Computed values

With PBEsol on r2SCAN geometries, we obtain for a substitutional tungsten impurity at the molybdenum site in MoSi2 [I4/mmm, tetragonal] (element-rich limits at μi = μi(pure element) or where a vacancy formation energy reaches zero, other compounds neglected) (remark: not checked against measurements; may not be converged with the cell's size) a solution energy (Mo-rich, W from bulk W) of 0.45 eV and a solution energy (Si-rich, W from bulk W) of -1.35 eV.